Calculated properties

Formula  Symmetry  Case  Method  Strain energy (at 1% tensile strain) [meV/atom]  Strain energy (at 2.5% tensile strain) [meV/atom]  Strain energy (at 5% tensile strain) [meV/atom]  Strain energy (at 7.5% tensile strain) [meV/atom]  Strain energy (at 10% tensile strain) [meV/atom]  Strain energy (at 12.5% tensile strain) [meV/atom]
AlN  P63mc  ordered alloy with Fe on 1 of 8 Al sites, wurtzite structure, neutral Al7FeN8 cell of symmetry P3m1, in tension along [0001], other stresses relaxed  r2SCAN  1.0  6.7  27.2  61.2  107.4  163.7